Crystal, System, Functional, Remark, Result
"model SiOCH: methylated a-SiO2, 2.8 Si-CH3 nm⁻², 1.4 OH nm⁻²", "reaction Ru(C6H6)(chd) → Ru(C6H6)* + chd (with further changes of bonds; Ru(C6H6)(chd) = (benzene)(1,3-cyclohexadiene)ruthenium), surface cell area 1.45 nm², p = 10 Pa", transition-state theory on rev-vdW-DF2//r2SCAN+rVV10, this method missed its lab check on sticking probabilities; a lower path may exist; one patch of a glass that a learned potential made; other bonds change too; the adsorbed product is no minimum; the slab may have a lower form; with estimated vibrations, "log10 of the net rate per site in s⁻¹ at 150 °C, for this reaction in the absence of competing ones -18.6; log10 of the net rate per site in s⁻¹ at 250 °C, for this reaction in the absence of competing ones -15.5; log10 of the net rate per site in s⁻¹ at 350 °C, for this reaction in the absence of competing ones -13.4; log10 of the net rate per site in s⁻¹ at 450 °C, for this reaction in the absence of competing ones -11.9"
amorphous Si3N4 with 4.3 NH2 and 4.3 NH per nm², "reaction N-H* + WCl5 → N-WCl4* + HCl at a full inhibitor layer of acetylacetone (enol) (bound by Hacac + NH2* → C5H7O2* + NH3; 3.4 per nm²), 1.16 nm² cell, gas at 10 Pa", transition-state theory on HSE06-D3(BJ)//r2SCAN+rVV10, "not checked against measurements; a structure isn't fully relaxed; from a constrained structure, not a true saddle; its edge-sharing tetrahedra may be unusually reactive; one patch of a glass that a learned potential made; other bonds change too; the final products' energy is unknown; the slab has a lower form; with estimated vibrations", "log10 of the net rate per site in s⁻¹ at 250 °C, for this reaction in the absence of competing ones -30.4; log10 of the net rate per site in s⁻¹ at 400 °C, for this reaction in the absence of competing ones -23.2; log10 of the net rate per site in s⁻¹ at 550 °C, for this reaction in the absence of competing ones -19.3"